Crystal & Space group & Method & Result \\
\hline
BiCaIn$_2$O$_6$ & R3 & r²SCAN & average Bader volume of Ca 12.1 Å3; average Bader volume of Bi 16.3 Å3; average Bader volume of In 12.1 Å3; average Bader volume of O 14.2 Å3 \\
Fe2NiCuN & P4/mmm & r²SCAN & average Bader volume of Fe 10.5 Å3; average Bader volume of Ni 11.0 Å3; average Bader volume of Cu 13.4 Å3; average Bader volume of N 8.1 Å3 \\
AgYZn$_2$ & Cmcm & r²SCAN & average Bader volume of Y 16.4 Å3; average Bader volume of Ag 22.9 Å3; average Bader volume of Zn 18.3 Å3 \\
Pd3Te2Se6 & R-3 & r²SCAN & average Bader volume of Pd 17.5 Å3; average Bader volume of Te 25.9 Å3; average Bader volume of Se 25.6 Å3 \\
Al$_2$Fe$_2$IrPdTi$_2$ & P-4m2 & r²SCAN & average Bader volume of Ti 9.1 Å3; average Bader volume of Fe 15.1 Å3; average Bader volume of Ir 25.4 Å3; average Bader volume of Pd 21.6 Å3; average Bader volume of Al 6.3 Å3 \\
La2TaIr4Si3 & P-4m2 & r²SCAN & average Bader volume of La 19.6 Å3; average Bader volume of Ta 14.4 Å3; average Bader volume of Ir 22.9 Å3; average Bader volume of Si 12.6 Å3 \\
AgAuGaMg$_2$ & P2$_1$/m & r²SCAN & average Bader volume of Mg 6.6 Å3; average Bader volume of Ag 26.2 Å3; average Bader volume of Au 33.3 Å3; average Bader volume of Ga 18.5 Å3 \\
Au$_4$BaMg$_2$Zn & R-3m & r²SCAN & average Bader volume of Ba 28.4 Å3; average Bader volume of Mg 6.3 Å3; average Bader volume of Au 30.1 Å3; average Bader volume of Zn 12.3 Å3 \\
LuZn$_3$ & Pnma & r²SCAN & average Bader volume of Lu 15.6 Å3; average Bader volume of Zn 17.7 Å3 \\
AuFe$_2$Pd$_8$ & C2/m & r²SCAN & average Bader volume of Fe 10.5 Å3; average Bader volume of Pd 15.5 Å3; average Bader volume of Au 17.6 Å3 \\
CuSc$_4$Zr & P4/mmm & r²SCAN & average Bader volume of Sc 17.2 Å3; average Bader volume of Zr 36.4 Å3; average Bader volume of Cu 27.7 Å3 \\
PdSe$_3$SrY & Cmcm & r²SCAN & average Bader volume of Sr 19.4 Å3; average Bader volume of Y 14.9 Å3; average Bader volume of Pd 20.4 Å3; average Bader volume of Se 31.3 Å3 \\